titanium beryllium arsenide (TiBeAs) (space group P4/nmm) was studied in r2SCAN+rVV10, where its formation energy equals -0.45 eV per atom.

FeMnBiSrO6 (space group R3) was studied in r2SCAN+U, where its formation energy equals -2.04 eV per atom.

lanthanum copper tin sulfide (La3CuSnS7) (space group P6_3) was studied in r2SCANh, where its formation energy equals -1.84 eV per atom.

CoO(OH) (cobalt(III) oxide hydroxide) (space group P2_1/c) (no spin) was studied in DFT (r2SCAN), where its formation energy equals -1.23 eV per atom.

potassium barium chromium oxide (K2BaCr2O8) (space group R-3m) was studied in DFT (r2SCAN), where its formation energy equals -2.37 eV per atom.

intermetallic YNi3Pt2 (space group P6/mmm) was studied in DFT (r2SCAN), where its formation energy equals -0.55 eV per atom.

sodium lithium thallium fluoride (NaLi2Tl3F12) (space group P3) was studied in DFT (r2SCAN), where its formation energy equals -2.38 eV per atom.

Within r2SCAN+U, MnO2 (manganese(IV) oxide) (space group P2/m) is found to have a formation energy of -1.82 eV per atom. As measured, MnO2 (pyrolusite, P42/mnm) has a formation enthalpy of -520.9 kJ/mol (298 K).

scandium chromium bromide (ScCrBr6) (space group P-31c) was studied in r2SCAN+rVV10, where its formation energy equals -1.50 eV per atom.

KRhP2O8 (space group C2/m) was studied in DFT (r2SCAN), where its formation energy equals -1.86 eV per atom.

lutetium iron iodide (LuFeI) (space group P-3m1) was studied in r2SCAN+rVV10, where its formation energy equals -0.65 eV per atom.

Within DFT (r2SCAN), IrSbTe (space group Pca2_1) is found to have a formation energy of -0.48 eV per atom.

Within DFT (PBE), Li3Au (space group Fm-3m) is found to have a formation energy of -0.41 eV per atom.

Within r2SCAN+rVV10, AcOBr (space group P4/nmm) is found to have a formation energy of -3.35 eV per atom.

lithium copper nitride (Li2CuN) (space group Pbcm) was studied in hybrid DFT (HSE06), where its formation energy equals -0.26 eV per atom.

niobium tin antimonide (NbSnSb) (space group Fmmm) was studied in DFT (r2SCAN), where its formation energy equals -0.20 eV per atom.